{"formula": "ordered LaTe0.5S0.5", "sg": "R-3m, No. 166", "xc": "DFT (PBEsol)", "formation energy [eV per atom]": -1.93}
{"formula": "CdK2SiSe4", "sg": "I-42m, No. 121", "xc": "HSE06 hybrid DFT", "formation energy [eV per atom]": -0.98}
{"formula": "rubidium beryllium chloride RbBeCl3", "sg": "Cmc21, No. 36", "xc": "PBEsol+D3(BJ)", "remark": "doubtful: it includes the strain energy of another functional's geometry", "formation energy [eV per atom]": -1.81}
{"formula": "BiGeTe2", "sg": "R-3m, No. 166", "xc": "vdW-DF2", "formation energy [eV per atom]": -0.02}
{"formula": "zinc hafnium indium carbide ZnHf4InC2", "sg": "P-6m2, No. 187", "xc": "DFT (PBEsol)", "formation energy [eV per atom]": -0.67}
{"formula": "lithium thallium titanium fluoride LiTlTiF6", "sg": "P312, No. 149", "xc": "r²SCAN+rVV10", "formation energy [eV per atom]": -3.25}
{"formula": "GeSbTe3", "sg": "R-3", "xc": "rVV10", "formation energy [eV per atom]": -0.08}
{"formula": "RbCsTe", "sg": "P4/nmm", "xc": "HSE06 hybrid DFT", "formation energy [eV per atom]": -1.04}
{"formula": "potassium tin zinc telluride K2SnZn2Te4", "sg": "C2/m, No. 12", "xc": "DFT (PBEsol)", "formation energy [eV per atom]": -0.60}
{"formula": "SrLaIr2P2", "sg": "P-3m1", "xc": "SCAN", "remark": "doubtful: it includes the strain energy of another functional's geometry", "formation energy [eV per atom]": -1.13}
{"formula": "TlRb3Si2Se6", "sg": "P1, No. 1", "xc": "SG4", "remark": "doubtful: it includes the strain energy of another functional's geometry", "formation energy [eV per atom]": -0.81}
{"formula": "ordered Ir3Si0.5Ge0.5", "sg": "I-42m, No. 121", "xc": "DFT (PBEsol)", "formation energy [eV per atom]": -0.25}
{"formula": "Mg4Te3O", "sg": "P-43m, No. 215", "xc": "rSCAN", "remark": "doubtful: it includes the strain energy of another functional's geometry", "formation energy [eV per atom]": -1.31}
{"formula": "CaHOF", "sg": "Pmn21", "xc": "DFT-LDA", "formation energy [eV per atom]": -2.91}
{"formula": "barium indium aluminum germanide BaInAlGe2", "sg": "P3m1, No. 156", "xc": "r2SCAN meta-GGA", "formation energy [eV per atom]": -0.43}
{"formula": "NaGeSb", "sg": "R3m, No. 160", "xc": "N12", "formation energy [eV per atom]": -0.13}
{"formula": "CsRb3AuICl2", "sg": "Pm", "xc": "MACE-MPA-0+D3(BJ) (machine-learned potential)", "formation energy [eV per atom]": -1.56}
{"formula": "intermetallic HfHgCu4", "sg": "F-43m, No. 216", "xc": "DFT (PBEsol)", "formation energy [eV per atom]": -0.18}
{"formula": "magnesium calcium telluride MgCaTe2", "sg": "P4/mmm, No. 123", "xc": "r²SCAN-L", "formation energy [eV per atom]": -1.33}
{"formula": "ordered Na0.5Cs0.5SrCl3", "sg": "R3, No. 146", "xc": "PET-MAD-S 1.6+D3(BJ) (machine-learned potential)", "formation energy [eV per atom]": -2.62}
{"formula": "MoPt3Se2Te6", "sg": "P3m1, No. 156", "xc": "SCAN+rVV10", "formation energy [eV per atom]": -0.14}
{"formula": "BaRhCoP2", "sg": "I-4m2", "xc": "r2SCAN meta-GGA", "formation energy [eV per atom]": -0.95}
{"formula": "intermetallic Mg2TiSn", "sg": "P4/mmm, No. 123", "xc": "r2SCAN meta-GGA", "formation energy [eV per atom]": -0.16}
{"formula": "MgPSe3", "sg": "R-3, No. 148", "xc": "rVV10", "formation energy [eV per atom]": -0.58}